First-principles data

Task: estimate the r²SCAN result for the (312) face of CuAl2-type dichromium boride (non-spin-polarized).
Answer: workfunction 4.6 eV
Measurements on Cr2B (phase not stated) find a work function of 2.58 eV (298 K).

Q: What does r²SCAN give for the (100) face of Sr2ZnReO6 (No. 87)?
A: The workfunction is 3.9 eV.

Q: What does r²SCAN give for the (111) surface of MgRh2Sn (Fm-3m)?
A: The workfunction is 3.6 eV.

Q: What does r2SCAN+rVV10 give for the (101) face of CuZnTe2 (No. 122)?
A: The workfunction is 5.3 eV.

Task: estimate the r²SCAN result for the (130) face of Mg2Ni7 (No. 12).
Answer: workfunction 4.3 eV

Task: estimate the r²SCAN result for the (111) face of Ti2MnCu (No. 225) (non-spin-polarized).
Answer: workfunction 3.7 eV

Task: estimate the r2SCAN+rVV10 result for the (100) face of AgCuSe2 (No. 12).
Answer: workfunction 5.5 eV

Q: What does r²SCAN give for the (131) face of Ca2Pd4Ge3 (No. 64)?
A: The workfunction is 3.9 eV.

Q: What does r²SCAN give for the (102) face of MnNiAl2 (No. 123)?
A: The workfunction is 4.7 eV.

Q: What does r²SCAN give for the (10-13) face of ThAlSi2 (No. 164)?
A: The workfunction is 4.0 eV.

Q: What does r²SCAN give for the (331) face of Heusler MgNi2In (non-spin-polarized)?
A: The workfunction is 4.1 eV.

Task: estimate the r²SCAN result for the (251) face of Nb4V2Si5 (No. 72).
Answer: workfunction 4.2 eV

Q: What does r²SCAN give for the (110) face of MnSn (No. 129)?
A: The workfunction is 4.2 eV.

Task: estimate the r²SCAN result for the (110) face of Heusler Co2ZrSn.
Answer: workfunction 4.1 eV

Q: What does r²SCAN give for the (105) surface of La2Cu6P5 (I4/mmm)?
A: The workfunction is 4.5 eV.

Q: What does r²SCAN give for the (210) face of A15 V3Ir?
A: The workfunction is 4.4 eV.

Q: What does r²SCAN give for the (101) face of γ-titanium aluminide (No. 123)?
A: The workfunction is 4.4 eV.

Q: What does r²SCAN give for the (201) face of Ti3NbC4 (No. 65)?
A: The workfunction is 4.0 eV.

Q: What does r²SCAN give for the (01-12) face of HfTi2C3 (No. 164)?
A: The workfunction is 4.4 eV.

Task: estimate the r²SCAN result for the (110) surface of Ti3CO (C2/c).
Answer: workfunction 3.0 eV

Q: What does r²SCAN give for the (133) surface of NbMo5 (Cmmm)?
A: The workfunction is 3.9 eV.

Task: estimate the r²SCAN result for the (411) face of Au8Cd (No. 139).
Answer: workfunction 4.9 eV

Q: What does r²SCAN give for the (130) face of Sc6Ni2Pd (No. 71) (non-spin-polarized)?
A: The workfunction is 3.4 eV.

Q: What does r²SCAN give for the (0001) face of FeCo3Ni3 (No. 176)?
A: The workfunction is 5.0 eV.

Task: estimate the r²SCAN result for the (001) face of Zr4TaAl3 (No. 140).
Answer: workfunction 3.9 eV

Q: What does r²SCAN give for the (102) face of Mg2Ni2H5 (No. 123) (non-spin-polarized)?
A: The workfunction is 4.0 eV.

Q: What does r²SCAN give for the (102) face of Fe3Au (No. 123)?
A: The workfunction is 4.6 eV.

Q: What does r²SCAN give for the (010) face of Mn2Fe3 (No. 15)?
A: The workfunction is 4.0 eV.

Q: What does r²SCAN give for the (001) face of ScV2Ga4 (No. 139)?
A: The workfunction is 3.7 eV.

Q: What does r²SCAN give for the (210) surface of Pd4InSi (Pnma)?
A: The workfunction is 4.7 eV.

Q: What does r²SCAN give for the (001) face of ThOs2Ge2 (No. 139)?
A: The workfunction is 2.8 eV.

Task: estimate the r²SCAN result for the (510) face of Fe3Co7 (No. 12).
Answer: workfunction 4.8 eV